Simulation summary

transition-state theory on HSE06-D3(BJ)//r²SCAN+rVV10 run on methylated amorphous SiO2 with 2.8 Si-CH3/nm² and 1.4 OH/nm² (model of SiOCH), reaction O-H* + AlEt3 → O-AlEt2* + C2H6 (AlEt3 = triethylaluminium), surface cell area 1.45 nm², p = 10 Pa (remark: not checked against measurements; one patch of a glass that a learned potential made; the slab may have a lower form) finished: Arrhenius activation energy of desorption of the gaseous product (250 °C) = 0.38 eV, log10 of the rate constant of desorption of the gaseous product in s⁻¹ (250 °C) = 11.2